First-principles data

With PBEsol, we obtain for NbAl8 (R3m) (far pair) (remark: doubtful: the cell, or its vacuum, may be too small for this result) a binding energy Eb of the defect pair (negative for attraction) of 0.288 eV. Calculations on Ti substituting for Sc (site 1 of 2) in Sc2S3 (Fddd) (1 in 16) with HSE06 yield a theoretical occupied-unoccupied gap of 1.382 eV, a total spin moment ms of the cell of 1 μB and a maximum local spin moment of 0.827 μB. With PBEsol, we obtain for CoNiAgSb4 (C2/m) a volume per atom of 20 A^3/atom. Calculations on a Bi3Sr4Ba2O2(101) slab (I4/mmm, No. 139) (9.9-Å-thick slab) with PBEsol yield a near-Fermi-level density of states (DOS, window half-width ≈ 0.2 eV) of 0.703 states/eV per atom.